Compound	Case	Theory	Remark	A_iso(¹⁷⁷Hf) [MHz]	Dipolar ¹⁷⁷Hf hyperfine coupling constant T (A∥ = a_iso + 2T) [MHz]
m-hafnium(IV) oxide	Zr–Nb defect pair (Zr_Hf–Nb_Hf), charge 0, spin 1/2, about C1 symmetry, nucleus: Hf with 7 O at 2.04 to 2.26 Å, 3.29 Å from the atom with the most spin	r2SCAN on HSE06 geometries	hardly checked against measurements for such a metal; the isotropic part lacks core polarization	6.03	0.24